Task: estimate the r2SCAN+rVV10 result for Cs2GeO3 (space group C2/m).
Answer: lowest zone-center optical phonon frequency 33 cm^-1 and highest zone-centre vibrational frequency including the LO shift 833 cm^-1